trigonal BaLaMg2In2 (P-3m1) | r²SCAN | In-site V_zz: 8.48 ×10²¹ V/m² | indium electric field gradient (EFG) asymmetry parameter: 0.00 | In quadrupolar coupling constant C_Q (absolute value): 158 MHz | max. NQR freq. (In): 26.4 MHz